Hg$_2$La(11$\bar{2}$0) surface in P6/mmm, 12.5 Å film | r2SCAN+D4 | density of electronic states g(E) within roughly 0.2 eV on either side of the Fermi level 0.822 states/eV per atom
CN$_3$Ta$_2$W$_2$(100) surface in Imm2, 5.8 Å film | r2SCAN | density of electronic states g(E) within roughly 0.2 eV on either side of the Fermi level 0.451 states/eV per atom
alpha-Fe$_2$O$_3$(0001) surface in R$\bar{3}$c, 8.8 Å film | optB86b-vdW | density of electronic states g(E) within roughly 0.2 eV on either side of the Fermi level 1.134 states/eV per atom | spin polarization near the Fermi level -48.56 % | maximum atom-resolved spin moment 3.345 μ_B
B20 NiSi in P2$_1$3 | PBE | density of electronic states g(E) within roughly 0.2 eV on either side of the Fermi level 0.330 states/eV per atom
PtCoO2 in R-3m, (11-20) surface, 8.4 Å film | PBEsol | density of electronic states g(E) within roughly 0.2 eV on either side of the Fermi level 0.569 states/eV per atom | spin polarization near the Fermi level -21.94 % | maximum atom-resolved spin moment 1.431 μ_B
BaSn$_5$, (11$\bar{2}$0) thin film, about 8 Å thick | PBEsol (remark: doubtful) | density of electronic states g(E) within roughly 0.2 eV on either side of the Fermi level 0.693 states/eV per atom
hcp Cs(0001) surface, 13.2 Å film | PBEsol | density of electronic states g(E) within roughly 0.2 eV on either side of the Fermi level 1.236 states/eV per atom
Ge$_2$NiTi(010) surface in Pmn2$_1$, 11.8 Å film | PBE | density of electronic states g(E) within roughly 0.2 eV on either side of the Fermi level 0.582 states/eV per atom
CN$_2$Zr$_3$(10$\bar{1}$0) surface in P$\bar{3}$m1, 5.7 Å film | PBE (remark: doubtful) | density of electronic states g(E) within roughly 0.2 eV on either side of the Fermi level 0.522 states/eV per atom
AgCuSn(001) surface in I4/mmm, 6.4 Å film | PBE (remark: doubtful: the k-mesh, or the interpolation on it, may be too coarse) | density of electronic states g(E) within roughly 0.2 eV on either side of the Fermi level 0.236 states/eV per atom
ZrB2, (11-20) film, about 9 Å thick, with Ti for the outermost Zr | LDA | density of electronic states g(E) within roughly 0.2 eV on either side of the Fermi level 0.489 states/eV per atom
ZnIn2 in I4/mcm, (101) surface, 10.8 Å film | LDA | density of electronic states g(E) within roughly 0.2 eV on either side of the Fermi level 0.509 states/eV per atom
CGe$_2$Si$_2$Sn in Cm | r2SCAN | density of electronic states g(E) within roughly 0.2 eV on either side of the Fermi level 0.142 states/eV per atom
CoPtGeSi in Pmn21 | r2SCAN | density of electronic states g(E) within roughly 0.2 eV on either side of the Fermi level 0.181 states/eV per atom
La, (0001) thin film, about 9 Å thick, with Y for the outermost La | LDA | density of electronic states g(E) within roughly 0.2 eV on either side of the Fermi level 2.287 states/eV per atom
Ni, (0001) film, about 8 Å thick, with Fe for the outermost Ni | PBE | density of electronic states g(E) within roughly 0.2 eV on either side of the Fermi level 1.089 states/eV per atom | spin polarization near the Fermi level -48.18 % | maximum atom-resolved spin moment 2.365 μ_B